{"formula": "NiRu₂", "sg": "P3̄m1", "xc": "SevenNet-0 (machine-learned potential)", "remark": "without LO-TO splitting", "highest optical phonon frequency at Γ [cm-1]": 257}
{"formula": "Li₃Cl₂F", "sg": "I4/mmm", "xc": "MS2", "remark": "doubtful", "hole eff. mass (directional harmonic avg.) [m0]": 1.105}
{"formula": "InGa4As5", "sg": "R3m", "xc": "DFT-LDA", "crystallographic density Dx [g/cm³]": 5.508, "mean nearest-neighbor separation [angstrom]": 2.443, "length of lattice vector a [angstrom]": 4.028, "unit cell dimension c [angstrom]": 49.45, "average of the 4 shortest interatomic distances from the As site [angstrom]": 2.470}
{"formula": "Sn₄Ge₃Si₃", "sg": "R3m", "xc": "DFT (PBEsol)", "volume per atom [Å³/atom]": 26}